Relaxed structures from a DFT study of Ir(acac)3 adsorbed on Ir(111) precovered with 23.0 B per nm²

They can include metastable forms and reference structures, such as a clean host or a free molecule. Learned potentials proposed many of the starting structures, and made any amorphous part.

A slab (B37C15H21Ir151O6), relaxed in rev-vdW-DF2 with the first 100 atoms held:
230
Lattice="13.643 0 0 -6.8215 11.8152 0 0 0 35" pbc="T T F"
Ir 1.364 0.788 6
Ir 4.093 0.788 6
Ir 6.821 0.788 6
Ir 9.55 0.788 6
Ir 12.279 0.788 6
Ir 0 3.151 6
Ir 2.729 3.151 6
Ir 5.457 3.151 6
Ir 8.186 3.151 6
Ir 10.914 3.151 6
Ir -1.364 5.514 6
Ir 1.364 5.514 6
Ir 4.093 5.514 6
Ir 6.822 5.514 6
Ir 9.55 5.514 6
Ir -2.729 7.877 6
Ir 0 7.877 6
Ir 2.729 7.877 6
Ir 5.457 7.877 6
Ir 8.186 7.877 6
Ir -4.093 10.24 6
Ir -1.364 10.24 6
Ir 1.364 10.24 6
Ir 4.093 10.24 6
Ir 6.822 10.24 6
Ir 0 0 8.228
Ir 2.729 0 8.228
Ir 5.457 0 8.228
Ir 8.186 0 8.228
Ir 10.914 0 8.228
Ir -1.364 2.363 8.228
Ir 1.364 2.363 8.228
Ir 4.093 2.363 8.228
Ir 6.822 2.363 8.228
Ir 9.55 2.363 8.228
Ir -2.729 4.726 8.228
Ir 0 4.726 8.228
Ir 2.729 4.726 8.228
Ir 5.457 4.726 8.228
Ir 8.186 4.726 8.228
Ir -4.093 7.089 8.228
Ir -1.364 7.089 8.228
Ir 1.364 7.089 8.228
Ir 4.093 7.089 8.228
Ir 6.821 7.089 8.228
Ir -5.457 9.452 8.228
Ir -2.729 9.452 8.228
Ir 0 9.452 8.228
Ir 2.729 9.452 8.228
Ir 5.457 9.452 8.228
Ir 0 1.575 10.456
Ir 2.729 1.575 10.456
Ir 5.457 1.575 10.456
Ir 8.186 1.575 10.456
Ir 10.914 1.575 10.456
Ir -1.364 3.938 10.456
Ir 1.364 3.938 10.456
Ir 4.093 3.938 10.456
Ir 6.822 3.938 10.456
Ir 9.55 3.938 10.456
Ir -2.729 6.301 10.456
Ir 0 6.301 10.456
Ir 2.729 6.301 10.456
Ir 5.457 6.301 10.456
Ir 8.186 6.301 10.456
Ir -4.093 8.665 10.456
Ir -1.364 8.665 10.456
Ir 1.364 8.665 10.456
Ir 4.093 8.665 10.456
Ir 6.821 8.665 10.456
Ir -5.457 11.027 10.456
Ir -2.729 11.027 10.456
Ir 0 11.027 10.456
Ir 2.729 11.027 10.456
Ir 5.457 11.027 10.456
Ir 1.364 0.788 12.684
Ir 4.093 0.788 12.684
Ir 6.821 0.788 12.684
Ir 9.55 0.788 12.684
Ir 12.279 0.788 12.684
Ir 0 3.151 12.684
Ir 2.729 3.151 12.684
Ir 5.457 3.151 12.684
Ir 8.186 3.151 12.684
Ir 10.914 3.151 12.684
Ir -1.364 5.514 12.684
Ir 1.364 5.514 12.684
Ir 4.093 5.514 12.684
Ir 6.822 5.514 12.684
Ir 9.55 5.514 12.684
Ir -2.729 7.877 12.684
Ir 0 7.877 12.684
Ir 2.729 7.877 12.684
Ir 5.457 7.877 12.684
Ir 8.186 7.877 12.684
Ir -4.093 10.24 12.684
Ir -1.364 10.24 12.684
Ir 1.364 10.24 12.684
Ir 4.093 10.24 12.684
Ir 6.822 10.24 12.684
Ir 0.007 0.006 14.866
Ir 2.741 0.013 14.882
Ir 10.913 0.006 14.886
Ir 12.263 2.339 14.907
Ir 4.098 2.362 14.895
Ir 6.823 2.356 14.899
Ir 9.545 2.363 14.947
Ir 0.008 4.727 14.872
Ir 2.737 4.712 14.911
Ir 5.462 4.734 14.874
Ir 8.185 4.741 14.932
Ir 10.88 4.711 14.872
Ir -1.36 7.09 14.908
Ir 1.362 7.077 14.898
Ir 4.08 7.103 14.894
Ir 6.839 7.097 14.874
Ir 9.535 7.085 14.876
Ir 2.718 9.437 14.889
Ir 8.184 9.43 14.872
Ir -2.715 9.46 14.919
Ir -0.014 9.452 14.949
Ir 5.453 9.46 14.916
Ir -1.349 11.801 14.896
Ir 1.356 11.814 14.909
Ir 1.368 2.374 14.956
Ir -1.43 3.912 17.034
Ir -2.695 6.26 17.044
Ir 5.445 6.384 17.039
Ir -5.477 11.031 17.048
Ir 5.451 1.586 17.073
Ir 1.361 8.624 17.11
Ir -4.091 8.741 17.111
Ir 2.763 11.012 17.059
Ir 5.479 11.092 17.101
Ir 4.052 3.914 17.249
Ir 6.802 3.972 17.207
Ir -0.023 6.274 17.196
Ir 2.749 6.304 17.199
Ir 0.002 1.582 17.331
Ir 2.745 1.574 17.275
Ir 8.185 1.611 17.292
Ir 1.373 3.961 17.327
Ir 8.224 6.35 17.343
Ir 6.815 8.741 17.3
Ir -2.749 11.043 17.261
Ir 9.525 3.948 17.41
Ir -1.405 8.605 17.401
Ir 4.07 8.709 17.37
Ir 10.955 1.516 17.468
Ir -0.008 10.979 17.509
B 5.356 4.835 18.516
B -3.85 7.17 18.487
B 1.37 0.711 18.613
B -0.15 3.154 18.634
B 6.776 7.175 18.613
B 1.571 11.783 18.572
B 5.351 0.162 18.661
B 11.03 3.268 18.746
B 0.114 9.245 18.709
B 5.428 9.887 18.839
B 7.05 10.294 18.838
B 6.976 2.599 18.877
B 4.052 7.137 18.935
B 0.197 4.853 19.01
B -2.154 7.13 18.988
B -2.989 8.651 19.023
B -3.765 10.102 18.994
B 3.083 0.227 19.078
B 3.72 2.393 19.09
B 2.928 3.831 19.149
B 7.947 4.167 19.073
B 7.019 5.515 19.14
B 3.232 11.509 19.117
B 9.549 1.29 19.188
B 5.529 1.835 19.211
B 8.788 2.735 19.167
B 1.98 5.184 19.163
B 2.333 6.91 19.225
B -1.341 4.186 19.34
B 5.479 6.311 19.309
B -5.174 11.023 19.333
B -1.027 5.968 19.439
B 0.656 6.45 19.436
B 1.2 8.182 19.351
B 2.927 8.506 19.378
B 3.841 9.942 19.394
B 4.347 0.967 20.027
H 12.846 0.988 20.179
H -0.074 11.136 20.577
H -1.593 10.262 20.848
C 12.809 0.983 21.281
H 3.938 5.779 21.445
C -0.788 10.82 21.356
O 4.457 0.844 21.54
H 12.064 0.241 21.59
H -1.148 1.992 21.587
O 1.396 1.62 21.715
C 0.518 0.679 21.846
H -0.255 10.143 22.036
C 5.487 0.162 22.108
O 3.421 3.526 22.299
H 2.581 6.621 22.266
H 6.777 10.5 22.284
C 3.381 5.876 22.384
C -6.073 11.234 22.424
H -4.109 8.883 22.709
C 2.836 4.545 22.812
Ir 3.018 1.655 22.912
C -4.939 10.8 23.116
H 4.071 6.248 23.16
C 6.027 0.5 23.325
H 7.909 8.812 23.427
C -4.777 9.346 23.456
O -3.962 11.549 23.51
H 0.096 11.747 23.594
C 1.784 4.501 23.75
H 1.342 5.461 24.017
C 5.592 1.444 24.288
O 4.429 1.957 24.322
O 1.693 2.16 24.288
C 1.276 3.382 24.405
H -4.309 9.233 24.443
H 7.123 2.716 25.046
H -0.755 3.022 24.958
C 6.522 1.859 25.39
C 0.136 3.517 25.377
H -0.105 4.566 25.58
H 7.218 1.053 25.656
H 5.949 2.174 26.27
H 0.382 3.004 26.317

A slab (B37C15H21Ir151O6), relaxed in rev-vdW-DF2 with the first 100 atoms held:
230
Lattice="13.643 0 0 -6.8215 11.8152 0 0 0 35" pbc="T T F"
Ir 1.364 0.788 6
Ir 4.093 0.788 6
Ir 6.821 0.788 6
Ir 9.55 0.788 6
Ir 12.279 0.788 6
Ir 0 3.151 6
Ir 2.729 3.151 6
Ir 5.457 3.151 6
Ir 8.186 3.151 6
Ir 10.914 3.151 6
Ir -1.364 5.514 6
Ir 1.364 5.514 6
Ir 4.093 5.514 6
Ir 6.822 5.514 6
Ir 9.55 5.514 6
Ir -2.729 7.877 6
Ir 0 7.877 6
Ir 2.729 7.877 6
Ir 5.457 7.877 6
Ir 8.186 7.877 6
Ir -4.093 10.24 6
Ir -1.364 10.24 6
Ir 1.364 10.24 6
Ir 4.093 10.24 6
Ir 6.822 10.24 6
Ir 0 0 8.228
Ir 2.729 0 8.228
Ir 5.457 0 8.228
Ir 8.186 0 8.228
Ir 10.914 0 8.228
Ir -1.364 2.363 8.228
Ir 1.364 2.363 8.228
Ir 4.093 2.363 8.228
Ir 6.822 2.363 8.228
Ir 9.55 2.363 8.228
Ir -2.729 4.726 8.228
Ir 0 4.726 8.228
Ir 2.729 4.726 8.228
Ir 5.457 4.726 8.228
Ir 8.186 4.726 8.228
Ir -4.093 7.089 8.228
Ir -1.364 7.089 8.228
Ir 1.364 7.089 8.228
Ir 4.093 7.089 8.228
Ir 6.821 7.089 8.228
Ir -5.457 9.452 8.228
Ir -2.729 9.452 8.228
Ir 0 9.452 8.228
Ir 2.729 9.452 8.228
Ir 5.457 9.452 8.228
Ir 0 1.575 10.456
Ir 2.729 1.575 10.456
Ir 5.457 1.575 10.456
Ir 8.186 1.575 10.456
Ir 10.914 1.575 10.456
Ir -1.364 3.938 10.456
Ir 1.364 3.938 10.456
Ir 4.093 3.938 10.456
Ir 6.822 3.938 10.456
Ir 9.55 3.938 10.456
Ir -2.729 6.301 10.456
Ir 0 6.301 10.456
Ir 2.729 6.301 10.456
Ir 5.457 6.301 10.456
Ir 8.186 6.301 10.456
Ir -4.093 8.665 10.456
Ir -1.364 8.665 10.456
Ir 1.364 8.665 10.456
Ir 4.093 8.665 10.456
Ir 6.821 8.665 10.456
Ir -5.457 11.027 10.456
Ir -2.729 11.027 10.456
Ir 0 11.027 10.456
Ir 2.729 11.027 10.456
Ir 5.457 11.027 10.456
Ir 1.364 0.788 12.684
Ir 4.093 0.788 12.684
Ir 6.821 0.788 12.684
Ir 9.55 0.788 12.684
Ir 12.279 0.788 12.684
Ir 0 3.151 12.684
Ir 2.729 3.151 12.684
Ir 5.457 3.151 12.684
Ir 8.186 3.151 12.684
Ir 10.914 3.151 12.684
Ir -1.364 5.514 12.684
Ir 1.364 5.514 12.684
Ir 4.093 5.514 12.684
Ir 6.822 5.514 12.684
Ir 9.55 5.514 12.684
Ir -2.729 7.877 12.684
Ir 0 7.877 12.684
Ir 2.729 7.877 12.684
Ir 5.457 7.877 12.684
Ir 8.186 7.877 12.684
Ir -4.093 10.24 12.684
Ir -1.364 10.24 12.684
Ir 1.364 10.24 12.684
Ir 4.093 10.24 12.684
Ir 6.822 10.24 12.684
Ir 0.008 0.005 14.87
Ir 2.739 0.012 14.885
Ir 10.913 0.004 14.887
Ir 12.264 2.339 14.908
Ir 4.096 2.364 14.89
Ir 6.826 2.358 14.889
Ir 9.546 2.363 14.945
Ir 0.008 4.727 14.872
Ir 2.737 4.712 14.917
Ir 5.46 4.735 14.877
Ir 8.185 4.742 14.928
Ir 10.88 4.712 14.873
Ir -1.359 7.09 14.908
Ir 1.363 7.077 14.901
Ir 4.08 7.102 14.898
Ir 6.838 7.098 14.875
Ir 9.535 7.086 14.876
Ir 2.718 9.434 14.89
Ir 8.182 9.434 14.874
Ir -2.715 9.459 14.916
Ir 5.453 9.46 14.919
Ir -1.349 11.797 14.888
Ir 1.356 11.813 14.908
Ir 1.368 2.374 14.957
Ir -0.015 9.452 14.952
Ir 5.457 1.581 17.037
Ir -1.426 3.911 17.035
Ir -2.693 6.262 17.045
Ir 5.446 6.386 17.043
Ir 1.361 8.625 17.114
Ir -4.09 8.741 17.102
Ir -5.478 11.033 17.065
Ir 2.756 11.01 17.057
Ir 5.478 11.093 17.103
Ir 6.805 3.976 17.194
Ir -0.02 6.274 17.197
Ir 2.752 6.303 17.213
Ir 0.001 1.583 17.338
Ir 2.743 1.569 17.27
Ir 8.186 1.611 17.286
Ir 4.054 3.902 17.275
Ir 1.375 3.959 17.34
Ir 8.224 6.354 17.344
Ir 6.816 8.746 17.31
Ir -2.747 11.048 17.255
Ir 9.528 3.951 17.402
Ir -1.403 8.606 17.402
Ir 4.07 8.706 17.375
Ir 10.954 1.515 17.464
Ir -0.015 10.979 17.522
B 5.366 4.838 18.517
B -3.852 7.177 18.484
B 1.371 0.723 18.627
B -0.157 3.152 18.643
B 6.777 7.179 18.618
B 1.562 11.785 18.576
B 5.347 0.177 18.662
B 11.027 3.269 18.743
B 0.114 9.253 18.722
B 5.434 9.893 18.843
B 6.99 2.615 18.861
B 7.06 10.295 18.863
B 0.19 4.857 19.013
B -2.159 7.139 18.988
B 4.05 7.131 18.952
B -2.997 8.661 19.009
B -3.761 10.118 18.987
B 3.11 0.244 19.087
B 5.533 1.868 19.149
B 3.696 2.386 19.089
B 7.955 4.179 19.057
B 7.022 5.523 19.144
B 3.228 11.509 19.101
B 9.538 1.29 19.174
B 8.793 2.743 19.158
B 2.898 3.823 19.155
B 1.971 5.19 19.185
B 2.334 6.908 19.249
B -1.348 4.189 19.343
B 5.482 6.311 19.316
B -5.163 11.043 19.347
B -1.036 5.972 19.437
B 0.649 6.455 19.437
B 1.198 8.182 19.353
B 2.926 8.507 19.377
B 3.839 9.944 19.385
B 4.398 1.001 20.014
H 12.638 0.733 20.256
H -0.98 10.392 20.733
C 12.321 0.87 21.303
H 11.327 0.426 21.42
H 12.275 1.955 21.479
H 4.23 4.019 21.479
H 5.851 3.288 21.608
C 4.761 0.876 21.673
H 5.859 0.956 21.654
H -1.982 9.243 21.693
C -1.486 10.22 21.696
C -2.451 11.307 22.028
C 4.883 3.393 22.112
C 13.32 0.252 22.222
O 0.8 0.879 22.281
C 4.207 2.076 22.34
H -0.698 10.223 22.472
O -3.538 10.979 22.563
H 5.216 10.441 22.675
C 6.176 10.892 22.926
O 3.185 2.091 23.07
H 5.002 3.91 23.075
Ir 2.173 0.44 23.669
C 6.941 10.235 23.89
H 5.453 8.682 24.134
H 7.151 8.128 24.157
O -5.571 10.632 24.38
C 6.465 8.931 24.47
O 1.059 1.612 24.84
O 3.632 0.103 25.027
H 6.493 8.975 25.568
C 1.413 1.901 26.042
C 3.589 0.631 26.2
H 0.315 3.73 26.181
H 5.695 0.632 26.591
C 2.577 1.466 26.698
H -0.547 2.313 26.795
C 0.439 2.8 26.754
C 4.767 0.281 27.069
H -1.978 11.003 27.158
H 2.707 1.819 27.72
H 0.767 3.04 27.771
H 4.69 0.722 28.069

A slab (B37C15H21Ir151O6), relaxed in rev-vdW-DF2 with the first 100 atoms held:
230
Lattice="13.643 0 0 -6.8215 11.8152 0 0 0 35" pbc="T T F"
Ir 1.364 0.788 6
Ir 4.093 0.788 6
Ir 6.821 0.788 6
Ir 9.55 0.788 6
Ir 12.279 0.788 6
Ir 0 3.151 6
Ir 2.729 3.151 6
Ir 5.457 3.151 6
Ir 8.186 3.151 6
Ir 10.914 3.151 6
Ir -1.364 5.514 6
Ir 1.364 5.514 6
Ir 4.093 5.514 6
Ir 6.822 5.514 6
Ir 9.55 5.514 6
Ir -2.729 7.877 6
Ir 0 7.877 6
Ir 2.729 7.877 6
Ir 5.457 7.877 6
Ir 8.186 7.877 6
Ir -4.093 10.24 6
Ir -1.364 10.24 6
Ir 1.364 10.24 6
Ir 4.093 10.24 6
Ir 6.822 10.24 6
Ir 0 0 8.228
Ir 2.729 0 8.228
Ir 5.457 0 8.228
Ir 8.186 0 8.228
Ir 10.914 0 8.228
Ir -1.364 2.363 8.228
Ir 1.364 2.363 8.228
Ir 4.093 2.363 8.228
Ir 6.822 2.363 8.228
Ir 9.55 2.363 8.228
Ir -2.729 4.726 8.228
Ir 0 4.726 8.228
Ir 2.729 4.726 8.228
Ir 5.457 4.726 8.228
Ir 8.186 4.726 8.228
Ir -4.093 7.089 8.228
Ir -1.364 7.089 8.228
Ir 1.364 7.089 8.228
Ir 4.093 7.089 8.228
Ir 6.821 7.089 8.228
Ir -5.457 9.452 8.228
Ir -2.729 9.452 8.228
Ir 0 9.452 8.228
Ir 2.729 9.452 8.228
Ir 5.457 9.452 8.228
Ir 0 1.575 10.456
Ir 2.729 1.575 10.456
Ir 5.457 1.575 10.456
Ir 8.186 1.575 10.456
Ir 10.914 1.575 10.456
Ir -1.364 3.938 10.456
Ir 1.364 3.938 10.456
Ir 4.093 3.938 10.456
Ir 6.822 3.938 10.456
Ir 9.55 3.938 10.456
Ir -2.729 6.301 10.456
Ir 0 6.301 10.456
Ir 2.729 6.301 10.456
Ir 5.457 6.301 10.456
Ir 8.186 6.301 10.456
Ir -4.093 8.665 10.456
Ir -1.364 8.665 10.456
Ir 1.364 8.665 10.456
Ir 4.093 8.665 10.456
Ir 6.821 8.665 10.456
Ir -5.457 11.027 10.456
Ir -2.729 11.027 10.456
Ir 0 11.027 10.456
Ir 2.729 11.027 10.456
Ir 5.457 11.027 10.456
Ir 1.364 0.788 12.684
Ir 4.093 0.788 12.684
Ir 6.821 0.788 12.684
Ir 9.55 0.788 12.684
Ir 12.279 0.788 12.684
Ir 0 3.151 12.684
Ir 2.729 3.151 12.684
Ir 5.457 3.151 12.684
Ir 8.186 3.151 12.684
Ir 10.914 3.151 12.684
Ir -1.364 5.514 12.684
Ir 1.364 5.514 12.684
Ir 4.093 5.514 12.684
Ir 6.822 5.514 12.684
Ir 9.55 5.514 12.684
Ir -2.729 7.877 12.684
Ir 0 7.877 12.684
Ir 2.729 7.877 12.684
Ir 5.457 7.877 12.684
Ir 8.186 7.877 12.684
Ir -4.093 10.24 12.684
Ir -1.364 10.24 12.684
Ir 1.364 10.24 12.684
Ir 4.093 10.24 12.684
Ir 6.822 10.24 12.684
Ir 0.01 0.005 14.867
Ir 2.739 0.014 14.897
Ir 10.913 0.005 14.881
Ir 12.264 2.337 14.912
Ir 4.091 2.36 14.886
Ir 6.825 2.358 14.893
Ir 9.548 2.363 14.943
Ir 0.008 4.724 14.874
Ir 2.732 4.711 14.908
Ir 5.46 4.734 14.872
Ir 8.186 4.742 14.928
Ir 10.879 4.71 14.871
Ir -1.36 7.09 14.905
Ir 1.36 7.076 14.897
Ir 4.077 7.104 14.891
Ir 6.84 7.095 14.87
Ir 9.536 7.086 14.875
Ir 2.715 9.435 14.889
Ir 8.18 9.431 14.872
Ir -2.715 9.466 14.927
Ir 5.452 9.459 14.911
Ir -1.356 11.803 14.891
Ir 1.357 11.813 14.907
Ir 1.375 2.368 14.985
Ir -0.014 9.453 14.953
Ir 5.471 1.604 17.041
Ir -1.427 3.91 17.037
Ir -2.691 6.26 17.04
Ir 5.441 6.387 17.03
Ir 1.358 8.613 17.114
Ir -4.093 8.746 17.111
Ir -5.474 11.031 17.057
Ir 2.768 11.015 17.053
Ir 5.475 11.088 17.092
Ir 4.059 3.92 17.236
Ir 6.811 3.978 17.202
Ir -0.025 6.272 17.189
Ir 2.746 6.303 17.198
Ir -0.003 1.58 17.348
Ir 8.197 1.618 17.287
Ir 1.367 3.956 17.348
Ir 8.224 6.353 17.337
Ir 6.808 8.732 17.278
Ir -2.731 11.04 17.296
Ir 2.748 1.571 17.359
Ir 9.529 3.954 17.409
Ir -1.408 8.604 17.4
Ir 4.061 8.705 17.362
Ir 10.959 1.516 17.465
Ir 0.024 10.968 17.476
B 5.366 4.845 18.5
B -3.85 7.166 18.476
B 5.493 0.169 18.616
B 1.31 0.674 18.649
B 6.773 7.173 18.605
B 1.576 11.79 18.567
B -0.169 3.154 18.653
B 0.097 9.262 18.716
B 11.026 3.266 18.754
B 5.373 9.871 18.812
B 6.991 10.221 18.844
B 6.989 2.593 18.861
B 4.032 7.143 18.942
B 3.846 2.607 19.041
B 0.174 4.86 19.025
B -2.156 7.128 18.982
B -2.989 8.638 19.028
B -3.794 10.061 19.003
B 7.94 4.167 19.076
B 7.01 5.515 19.139
B 3.232 11.518 19.11
B 2.922 0.057 19.155
B 9.551 1.298 19.184
B 5.551 1.839 19.239
B 8.8 2.747 19.169
B 2.914 3.917 19.164
B 1.939 5.225 19.167
B 2.304 6.932 19.216
B 5.467 6.319 19.301
B -5.275 10.94 19.35
B -1.355 4.182 19.369
B 0.625 6.464 19.438
B 1.167 8.191 19.36
B 2.897 8.513 19.377
B 3.799 9.942 19.39
B 4.213 0.978 19.538
B -1.051 5.963 19.463
H 12.678 1.1 20.416
H 9.677 5.726 20.755
C 12.592 0.697 21.436
H 6.27 11.538 21.484
H 11.515 0.555 21.625
H 2.998 5.61 21.827
C 9.624 6.138 21.778
H -3.552 7.132 21.757
H 2.584 7.334 22.049
H 8.566 6.22 22.055
O -0.964 2.871 22.304
C -0.511 1.671 22.437
C 2.75 6.377 22.571
C 10.381 5.228 22.701
O -1.986 5.395 22.688
O 0.815 5.047 22.805
H 3.602 6.524 23.249
H 0.728 0.206 23.339
H 8.593 4.271 23.324
C 1.517 5.985 23.34
C 0.388 1.237 23.426
C 9.673 4.281 23.463
Ir -0.755 4.227 23.766
C 10.188 3.372 24.395
C 0.89 1.964 24.516
C 1.226 6.665 24.534
O 11.428 3.237 24.72
H 1.925 7.453 24.813
H 9.522 1.399 24.881
H 8.213 2.618 24.876
O 0.554 3.161 24.853
H 2.136 0.306 25.15
C 9.264 2.44 25.13
O -0.764 5.556 25.274
C 1.907 1.34 25.432
H 2.834 1.933 25.406
C 0.142 6.461 25.397
H 9.405 2.558 26.214
H 1.536 1.364 26.467
H -0.996 7.871 26.534
C -0.036 7.339 26.606
H 0.773 8.071 26.707
H -0.079 6.715 27.511

A slab (B37C15H21Ir151O6), relaxed in rev-vdW-DF2 with the first 100 atoms held:
230
Lattice="13.643 0 0 -6.8215 11.8152 0 0 0 35" pbc="T T F"
Ir 1.364 0.788 6
Ir 4.093 0.788 6
Ir 6.821 0.788 6
Ir 9.55 0.788 6
Ir 12.279 0.788 6
Ir 0 3.151 6
Ir 2.729 3.151 6
Ir 5.457 3.151 6
Ir 8.186 3.151 6
Ir 10.914 3.151 6
Ir -1.364 5.514 6
Ir 1.364 5.514 6
Ir 4.093 5.514 6
Ir 6.822 5.514 6
Ir 9.55 5.514 6
Ir -2.729 7.877 6
Ir 0 7.877 6
Ir 2.729 7.877 6
Ir 5.457 7.877 6
Ir 8.186 7.877 6
Ir -4.093 10.24 6
Ir -1.364 10.24 6
Ir 1.364 10.24 6
Ir 4.093 10.24 6
Ir 6.822 10.24 6
Ir 0 0 8.228
Ir 2.729 0 8.228
Ir 5.457 0 8.228
Ir 8.186 0 8.228
Ir 10.914 0 8.228
Ir -1.364 2.363 8.228
Ir 1.364 2.363 8.228
Ir 4.093 2.363 8.228
Ir 6.822 2.363 8.228
Ir 9.55 2.363 8.228
Ir -2.729 4.726 8.228
Ir 0 4.726 8.228
Ir 2.729 4.726 8.228
Ir 5.457 4.726 8.228
Ir 8.186 4.726 8.228
Ir -4.093 7.089 8.228
Ir -1.364 7.089 8.228
Ir 1.364 7.089 8.228
Ir 4.093 7.089 8.228
Ir 6.821 7.089 8.228
Ir -5.457 9.452 8.228
Ir -2.729 9.452 8.228
Ir 0 9.452 8.228
Ir 2.729 9.452 8.228
Ir 5.457 9.452 8.228
Ir 0 1.575 10.456
Ir 2.729 1.575 10.456
Ir 5.457 1.575 10.456
Ir 8.186 1.575 10.456
Ir 10.914 1.575 10.456
Ir -1.364 3.938 10.456
Ir 1.364 3.938 10.456
Ir 4.093 3.938 10.456
Ir 6.822 3.938 10.456
Ir 9.55 3.938 10.456
Ir -2.729 6.301 10.456
Ir 0 6.301 10.456
Ir 2.729 6.301 10.456
Ir 5.457 6.301 10.456
Ir 8.186 6.301 10.456
Ir -4.093 8.665 10.456
Ir -1.364 8.665 10.456
Ir 1.364 8.665 10.456
Ir 4.093 8.665 10.456
Ir 6.821 8.665 10.456
Ir -5.457 11.027 10.456
Ir -2.729 11.027 10.456
Ir 0 11.027 10.456
Ir 2.729 11.027 10.456
Ir 5.457 11.027 10.456
Ir 1.364 0.788 12.684
Ir 4.093 0.788 12.684
Ir 6.821 0.788 12.684
Ir 9.55 0.788 12.684
Ir 12.279 0.788 12.684
Ir 0 3.151 12.684
Ir 2.729 3.151 12.684
Ir 5.457 3.151 12.684
Ir 8.186 3.151 12.684
Ir 10.914 3.151 12.684
Ir -1.364 5.514 12.684
Ir 1.364 5.514 12.684
Ir 4.093 5.514 12.684
Ir 6.822 5.514 12.684
Ir 9.55 5.514 12.684
Ir -2.729 7.877 12.684
Ir 0 7.877 12.684
Ir 2.729 7.877 12.684
Ir 5.457 7.877 12.684
Ir 8.186 7.877 12.684
Ir -4.093 10.24 12.684
Ir -1.364 10.24 12.684
Ir 1.364 10.24 12.684
Ir 4.093 10.24 12.684
Ir 6.822 10.24 12.684
Ir 0.008 0.005 14.87
Ir 2.739 0.012 14.884
Ir 10.913 0.004 14.886
Ir 12.265 2.339 14.908
Ir 4.096 2.364 14.889
Ir 6.827 2.358 14.888
Ir 9.546 2.363 14.945
Ir 0.008 4.726 14.873
Ir 2.737 4.712 14.918
Ir 5.459 4.735 14.877
Ir 8.186 4.742 14.928
Ir 10.88 4.711 14.873
Ir -1.359 7.09 14.908
Ir 1.363 7.077 14.901
Ir 4.079 7.102 14.898
Ir 6.838 7.098 14.875
Ir 9.535 7.086 14.876
Ir 2.718 9.434 14.89
Ir 8.183 9.433 14.874
Ir -2.715 9.459 14.917
Ir 5.453 9.46 14.918
Ir -1.349 11.796 14.887
Ir 1.356 11.813 14.908
Ir 1.368 2.374 14.958
Ir -0.014 9.452 14.952
Ir 5.458 1.579 17.033
Ir -1.426 3.911 17.037
Ir -2.692 6.262 17.046
Ir 5.447 6.386 17.041
Ir 1.36 8.625 17.116
Ir -4.09 8.742 17.104
Ir -5.477 11.033 17.062
Ir 2.757 11.011 17.058
Ir 5.479 11.094 17.103
Ir 6.806 3.976 17.193
Ir -0.02 6.274 17.198
Ir 2.752 6.302 17.213
Ir 0.001 1.583 17.338
Ir 2.743 1.568 17.27
Ir 8.187 1.61 17.286
Ir 4.055 3.899 17.279
Ir 1.375 3.959 17.341
Ir 8.225 6.354 17.344
Ir 6.817 8.746 17.307
Ir -2.747 11.047 17.256
Ir 9.529 3.951 17.403
Ir -1.402 8.606 17.404
Ir 4.07 8.706 17.372
Ir 10.954 1.515 17.466
Ir -0.013 10.979 17.524
B 5.367 4.841 18.515
B -3.851 7.176 18.485
B 1.371 0.719 18.627
B -0.155 3.151 18.645
B 6.778 7.18 18.616
B 1.564 11.784 18.578
B 5.347 0.175 18.662
B 11.028 3.27 18.744
B 0.113 9.255 18.726
B 5.434 9.886 18.836
B 6.988 2.614 18.857
B 4.049 7.132 18.949
B 7.058 10.3 18.857
B 0.19 4.858 19.012
B -2.158 7.138 18.989
B -2.995 8.661 19.012
B -3.762 10.117 18.991
B 3.105 0.241 19.09
B 5.529 1.865 19.141
B 3.698 2.394 19.083
B 7.953 4.178 19.058
B 7.022 5.524 19.143
B 3.234 11.513 19.101
B 9.537 1.29 19.175
B 8.79 2.742 19.158
B 2.899 3.829 19.163
B 1.97 5.192 19.187
B 2.333 6.91 19.248
B -1.345 4.186 19.348
B 5.482 6.315 19.314
B -1.036 5.971 19.44
B 0.649 6.455 19.438
B 1.196 8.183 19.355
B 2.924 8.509 19.374
B 3.839 9.945 19.38
B -5.166 11.04 19.351
B 4.392 1.005 20.01
H 12.718 1.004 20.341
H -1.053 10.415 20.788
H 5.595 3.417 21.197
C 12.271 0.861 21.336
H 11.369 1.478 21.418
H 5.172 11.611 21.397
C 4.744 0.938 21.675
H 5.842 1.02 21.667
H -2.04 9.31 21.81
C -1.528 10.278 21.772
H 4.201 4.292 21.932
C 4.906 3.459 22.05
C -2.47 11.39 22.1
C 4.162 2.177 22.242
O 0.746 0.555 22.282
C -0.378 1.171 22.405
H -0.713 10.287 22.519
O -3.537 11.091 22.692
O 3.083 2.241 22.882
H 5.501 3.637 22.962
C -0.719 2.062 23.442
H 11.948 2.536 23.356
Ir 2.164 0.639 23.693
O -5.622 10.923 24.533
C 0.039 2.399 24.565
O 1.201 1.928 24.877
O 3.684 0.692 25.024
H 7.618 8.39 25.207
H -1.495 3.737 25.306
C -0.483 3.401 25.558
H 0.188 4.272 25.583
C -5.154 10.308 25.561
C 7.641 9.148 26.005
C -3.057 11.65 25.982
H 6.606 9.485 26.159
H -0.936 11.8 26.245
C -3.97 10.62 26.252
H -0.483 2.961 26.566
C 4.973 0.016 26.86
H 8.019 8.69 26.926
H -3.736 9.985 27.105
H 4.936 1.01 27.33
H -1.786 11.066 27.642
